Computed values

Compound  Space group  Method  Remark  Top optical phonon [cm⁻¹]
tetragonal ordered TiAuAl0.5Ga0.5  P-4m2  PET-OMat-S (machine-learned potential)  without LO-TO splitting  303
tetragonal Gd3Se2F4  I4/mmm  r²SCAN  without LO-TO splitting  348
orthorhombic ordered Mg0.5Zn0.5LaSn  Immm  PET-MAD-S 1.6 (machine-learned potential)  without LO-TO splitting  224
monoclinic RbAsCl4  C2  GGA-PBEsol  without LO-TO splitting  361
Nb3Mo3SiGe  R3  PET-OMAD-S (machine-learned potential)  without LO-TO splitting  297
trigonal ordered Hf0.5Zr1.5PbAs  P3m1  HSE  without LO-TO splitting  269
monoclinic HfNb4N5  C2/m  PET-OMat-S (machine-learned potential)  without LO-TO splitting  627
tetragonal U2RhTl8  P4/mmm  GGA-PBEsol  without LO-TO splitting  159